DFT results

Formula	System	Method	Remark	Result
In2O3(111) (bixbyite, fluorinated, bridging F at 3.4 nm⁻²)	surface In atom (bonded to 5 O and F; 1.3 Å below the surface's top heavy atom; one of 3 alike)	HSE06 ΔSCF on r2SCAN+rVV10 geometries	its lab check passed, but had no case like this	ΔE_B(In 3d5/2) relative to the substrate line 0.30 eV
bare amorphous InGaZnO4	surface In atom (bonded to 4 O, and to C of the adsorbate; 1.1 Å below the adsorbate-free surface's top heavy atom) beside intact adsorbed AlMe3, coverage 0.86 per nm²	r2SCAN ΔSCF on r2SCAN+rVV10 geometries	its lab check passed, but had no case like this; one small patch, and a learned potential made the glass; at best metastable, as a reacted form is lower	ΔE_B(In 3d5/2) relative to the substrate line -0.01 eV; initial-state contribution to the substrate-referenced indium 3d5/2 binding-energy shift -0.07 eV; final-state relaxation term in BE(In 3d5/2) − BE(substrate In 3d5/2) 0.06 eV
pristine InP (110) facet	surface In atom (bonded to 3 P, and to N of the adsorbate; 0.1 Å below the adsorbate-free surface's top heavy atom; one of 2 alike) beside the adsorbed product of the step Hf(NMe2)4 → Hf(NMe2)3* + NMe2*, adsorption density 0.68 nm⁻²	PBEsol ΔSCF on r2SCAN+rVV10 geometries	its lab check passed, but had no case like this; the product may have lower forms	ΔE_B(In 3d5/2) relative to the substrate line -0.25 eV
OH-terminated α-cristobalite SiO2(101) bearing 4.9 single Si–OH groups per square nanometer	In atom (in C6H19HfInN3O2; bonded to 2 O and N, and to 2 O of the surface) of the adsorbed product of the step In-O-H* + Hf(NMe2)4 → In-O-Hf(NMe2)3* + HNMe2 (earlier: InMe3 binds at O-H and loses Me as CH4, then H2O replaces the grafted group's Me with OH, releasing CH4 (twice)), adsorption density 0.61 nm⁻²	HSE06 ΔSCF on r2SCAN+rVV10 geometries	not checked against measurements; the product may have lower forms	In 3d5/2 CLS w.r.t. In bound to 3 C in gaseous Me3In 0.49 eV